Computed values

With DFT-r2SCAN, we obtain for the Si_Cu + O_i defect complex in copper [Fm3̄m] (supercell: 108 sites, separation: 1.65 Å, shared host neighbors: none, Cu neighbors of O: 3) a d_min(O-Cu) of 1.92 Å.